Computed values

formula	theory	remark	result
isolated zinc adatom on TiN(111) with NH groups filling all nitrogen sites of the next growth layer	transition-state theory on r²SCAN+rVV10	this method missed its lab check on barriers; an idealized termination; only a scale, as the barrier is under 3 kT	hopping rate per path in the easiest direction at 25 °C 3.8e+11 s⁻¹; hopping rate per path in the easiest direction at 100 °C 4.3e+11 s⁻¹; hopping rate per path in the easiest direction at 250 °C 4.8e+11 s⁻¹; hopping rate per path in the easiest direction at 400 °C 5.2e+11 s⁻¹
one adsorbed Nb atom on the bare (100) surface of ZrN	transition-state theory on r²SCAN+rVV10	this method missed its lab check on barriers; the program warned about an electronic state	hopping rate per path in the easiest direction at 25 °C 2.7e-09 s⁻¹; hopping rate per path in the easiest direction at 100 °C 4.9e-05 s⁻¹; hopping rate per path in the easiest direction at 250 °C 3.4 s⁻¹; hopping rate per path in the easiest direction at 400 °C 1700 s⁻¹
isolated Ti adatom on Pt(111) under 3% biaxial tensile strain	transition-state theory on r²SCAN+rVV10 with PBEsol's prefactor	not checked against measurements; the slab's magnetism may be an artefact	hopping rate per path in the easiest direction at 25 °C 640000 s⁻¹; hopping rate per path in the easiest direction at 100 °C 1.5e+07 s⁻¹; hopping rate per path in the easiest direction at 250 °C 5.6e+08 s⁻¹; hopping rate per path in the easiest direction at 400 °C 4.1e+09 s⁻¹
a single Os adatom on Ru(0001)	transition-state theory on r²SCAN+rVV10	this method missed its lab check on barriers	hopping rate per path in the easiest direction at 25 °C 9.8 s⁻¹; hopping rate per path in the easiest direction at 100 °C 2100 s⁻¹; hopping rate per path in the easiest direction at 250 °C 910000 s⁻¹; hopping rate per path in the easiest direction at 400 °C 2.7e+07 s⁻¹
single tin atom on the (100) face of iridium	transition-state theory on RPBE with r²SCAN+rVV10's prefactor	the same calculation in r2SCAN+rVV10 missed its lab check on barriers	hopping rate per path in the easiest direction at 25 °C 100 s⁻¹; hopping rate per path in the easiest direction at 100 °C 13000 s⁻¹; hopping rate per path in the easiest direction at 250 °C 3.1e+06 s⁻¹; hopping rate per path in the easiest direction at 400 °C 6.4e+07 s⁻¹
Bi_1 on monolayer MoTe$_2$	transition-state theory on r²SCAN+rVV10	this method missed its lab check on barriers; only a scale, as the barrier is under 3 kT	hopping rate per path in the easiest direction at 25 °C 1.2e+11 s⁻¹; hopping rate per path in the easiest direction at 100 °C 1.7e+11 s⁻¹; hopping rate per path in the easiest direction at 250 °C 2.4e+11 s⁻¹; hopping rate per path in the easiest direction at 400 °C 3e+11 s⁻¹
one adsorbed Fe atom on the bare (100) surface of MgO	transition-state theory on r²SCAN+rVV10	this method missed its lab check on barriers	hopping rate per path in the easiest direction at 25 °C 0.014 s⁻¹; hopping rate per path in the easiest direction at 100 °C 9.5 s⁻¹; hopping rate per path in the easiest direction at 250 °C 17000 s⁻¹; hopping rate per path in the easiest direction at 400 °C 1e+06 s⁻¹
single Co adatom on the Mo(110) surface whose outermost layer is one-quarter Ag	transition-state theory on RPBE with r²SCAN+rVV10's prefactor	not checked against measurements; functionals disagree on its spin; the added element's arrangement is assumed	hopping rate per path in the easiest direction at 25 °C 1.6e-06 s⁻¹; hopping rate per path in the easiest direction at 100 °C 0.0078 s⁻¹; hopping rate per path in the easiest direction at 250 °C 120 s⁻¹; hopping rate per path in the easiest direction at 400 °C 27000 s⁻¹
a single In adatom on Hf(0001)	transition-state theory on RPBE with PBEsol's prefactor	the same calculation in r2SCAN+rVV10 missed its lab check on barriers; the slab's magnetism may be an artefact	hopping rate per path in the easiest direction at 25 °C 2.8e+10 s⁻¹; hopping rate per path in the easiest direction at 100 °C 6.6e+10 s⁻¹
isolated Ag adatom on Rh(111) under 1.5% biaxial compressive strain	transition-state theory on r²SCAN+rVV10 with PBEsol's prefactor	not checked against measurements; the slab's magnetism may be an artefact; only a scale, as the barrier is under 3 kT	hopping rate per path in the easiest direction at 100 °C 1.1e+11 s⁻¹; hopping rate per path in the easiest direction at 250 °C 2.2e+11 s⁻¹; hopping rate per path in the easiest direction at 400 °C 3.2e+11 s⁻¹
isolated Ta adatom on W(110) under 3% biaxial tensile strain	transition-state theory on r²SCAN+rVV10	not checked against measurements	hopping rate per path in the easiest direction at 25 °C 0.047 s⁻¹; hopping rate per path in the easiest direction at 100 °C 24 s⁻¹; hopping rate per path in the easiest direction at 250 °C 29000 s⁻¹; hopping rate per path in the easiest direction at 400 °C 1.5e+06 s⁻¹
lone Cu adatom on biaxially stretched single-layer WS$_2$ (3% tensile strain)	transition-state theory on r²SCAN+rVV10	this method missed its lab check on barriers	hopping rate per path in the easiest direction at 25 °C 7e+07 s⁻¹; hopping rate per path in the easiest direction at 100 °C 6.5e+08 s⁻¹; hopping rate per path in the easiest direction at 250 °C 8.4e+09 s⁻¹; hopping rate per path in the easiest direction at 400 °C 3.4e+10 s⁻¹
single W adatom on the Al(111) surface whose outermost layer is one-quarter Ta	transition-state theory on PBEsol with r²SCAN+rVV10's prefactor	not checked against measurements; the adatom is metastable, as it's lower once it enters or rearranges the surface; the added element's arrangement is assumed	hopping rate per path in the easiest direction at 25 °C 0.00045 s⁻¹; hopping rate per path in the easiest direction at 100 °C 0.67 s⁻¹; hopping rate per path in the easiest direction at 250 °C 2800 s⁻¹; hopping rate per path in the easiest direction at 400 °C 290000 s⁻¹
single aluminum atom on the (0001) face of zinc	transition-state theory on RPBE with r²SCAN+rVV10's prefactor	the same calculation in r2SCAN+rVV10 missed its lab check on barriers; the search for paths was incomplete; a saddle lies slightly off the traced path; only a scale, as the barrier is under 3 kT	hopping rate per path in the easiest direction at 25 °C 1.3e+12 s⁻¹; hopping rate per path in the easiest direction at 100 °C 1.5e+12 s⁻¹; hopping rate per path in the easiest direction at 250 °C 1.7e+12 s⁻¹; hopping rate per path in the easiest direction at 400 °C 1.9e+12 s⁻¹
single chlorine atom on the (100) face of silver	transition-state theory on PBEsol with r²SCAN+rVV10's prefactor	the same calculation in r2SCAN+rVV10 missed its lab check on barriers; only a scale, as the barrier is under 3 kT	hopping rate per path in the easiest direction at 400 °C 1e+11 s⁻¹
isolated Ag adatom on Cl-passivated Si(111) with one Cl per top-layer Si atom	transition-state theory on HSE06//r²SCAN+rVV10 with r²SCAN+rVV10's prefactor	the same calculation in r2SCAN+rVV10 missed its lab check on barriers; the program warned about an electronic state	hopping rate per path in the easiest direction at 25 °C 6.2e+09 s⁻¹; hopping rate per path in the easiest direction at 100 °C 1.9e+10 s⁻¹; hopping rate per path in the easiest direction at 250 °C 7e+10 s⁻¹
single Cu adatom on 1.5%-biaxially-tensile-strained graphene	transition-state theory on PBEsol with r²SCAN+rVV10's prefactor	the same calculation in r2SCAN+rVV10 missed its lab check on barriers; only a scale, as the barrier is under 3 kT	hopping rate per path in the easiest direction at 25 °C 5e+11 s⁻¹; hopping rate per path in the easiest direction at 100 °C 5.9e+11 s⁻¹; hopping rate per path in the easiest direction at 250 °C 7e+11 s⁻¹; hopping rate per path in the easiest direction at 400 °C 7.8e+11 s⁻¹
Pb/α-Al$_2$O$_3$(0001) (single adatom, clean surface)	transition-state theory on rev-vdW-DF2 with r²SCAN+rVV10's prefactor	the same calculation in r2SCAN+rVV10 missed its lab check on barriers	hopping rate per path in the easiest direction at 25 °C 2.5e+07 s⁻¹; hopping rate per path in the easiest direction at 100 °C 2.1e+08 s⁻¹; hopping rate per path in the easiest direction at 250 °C 2.3e+09 s⁻¹; hopping rate per path in the easiest direction at 400 °C 8.9e+09 s⁻¹
a single Ge adatom on bare GaAs(110)	transition-state theory on HSE06//r²SCAN+rVV10 with r²SCAN+rVV10's prefactor	the same calculation in r2SCAN+rVV10 missed its lab check on barriers	hopping rate per path in the easiest direction at 25 °C 64000 s⁻¹; hopping rate per path in the easiest direction at 100 °C 2e+06 s⁻¹; hopping rate per path in the easiest direction at 250 °C 1e+08 s⁻¹; hopping rate per path in the easiest direction at 400 °C 9.3e+08 s⁻¹
single V adatom on uncoated AlN(10$\bar{1}$0)	transition-state theory on rev-vdW-DF2 with r²SCAN+rVV10's prefactor	the same calculation in r2SCAN+rVV10 missed its lab check on barriers; assumes that the spin changes freely along the path; the prefactor is assumed, and may be tenfold off	hopping rate per path in the easiest direction at 25 °C 31 s⁻¹; hopping rate per path in the easiest direction at 100 °C 7200 s⁻¹; hopping rate per path in the easiest direction at 250 °C 3.5e+06 s⁻¹; hopping rate per path in the easiest direction at 400 °C 1.1e+08 s⁻¹
single zirconium atom on the (0001) face of magnesium	transition-state theory on r²SCAN+rVV10	this method missed its lab check on barriers; only a scale, as the barrier is under 3 kT	hopping rate per path in the easiest direction at 100 °C 8.4e+10 s⁻¹; hopping rate per path in the easiest direction at 250 °C 1.8e+11 s⁻¹; hopping rate per path in the easiest direction at 400 °C 2.8e+11 s⁻¹
isolated Ti adatom on Ta(110) under 1.5% biaxial compressive strain	transition-state theory on r²SCAN+rVV10	not checked against measurements; functionals disagree on its spin; only a scale, as the barrier is under 3 kT	hopping rate per path in the easiest direction at 400 °C 1.9e+11 s⁻¹
a single Bi adatom on monolayer 1T-PtSe2	transition-state theory on HSE06//r²SCAN+rVV10 with r²SCAN+rVV10's prefactor	the same calculation in r2SCAN+rVV10 missed its lab check on barriers	hopping rate per path in the easiest direction at 25 °C 6.8e+09 s⁻¹; hopping rate per path in the easiest direction at 100 °C 2.3e+10 s⁻¹; hopping rate per path in the easiest direction at 250 °C 9e+10 s⁻¹
one adsorbed Fe atom on the bare (100) surface of TaC	transition-state theory on rev-vdW-DF2 with r²SCAN+rVV10's prefactor	the same calculation in r2SCAN+rVV10 missed its lab check on barriers	hopping rate per path in the easiest direction at 25 °C 3.3e+07 s⁻¹; hopping rate per path in the easiest direction at 100 °C 2.7e+08 s⁻¹; hopping rate per path in the easiest direction at 250 °C 3e+09 s⁻¹; hopping rate per path in the easiest direction at 400 °C 1.1e+10 s⁻¹